DFT results

Al4Ga3La2Zn in P-4m2, Si substitutional on Ga (5-fold site), site fraction 1/12 | DFT (PBEsol) | DOS near E_F (about ±0.4 eV) 0.422 states/eV per atom
Al3Co2Cu4Ti in Amm2 | TM (remark: doubtful: it includes the strain energy of another functional's geometry) | formation energy referenced to the I4/mmm phases of Ti2CoCu2 and Al2CoCu2 -44.69 meV per atom
vanadium trichloride in R-3, ultrathin sheet, 2 monolayers | r2SCAN meta-GGA | electron affinity 6.0 eV
Ti2NbSi6 in C222 | MACE-MPA-0 (machine-learned potential) (remark: without LO-TO splitting) | ω_max(Γ) 397 cm^-1
Sb2Se2Te in R-3m, Ga substitutional on Sb, site fraction 1/26 | r2SCAN+D3(BJ) | energy of substitution -0.5 eV
AsLaNiRhSn(100) surface in P4/nmm, 12.8 Å slab | HSE06 hybrid DFT | calculated bandgap energy 0.0 eV
Pt3RhZn4 in P4/mmm | optB88-vdW | DOS near E_F (about ±0.4 eV) 0.262 states/eV per atom
BaZnGa2Al in I-4m2, neutral O interstitial, 25-atom cell | r2SCAN meta-GGA | largest displacement magnitude among host-lattice atoms 0.356 angstrom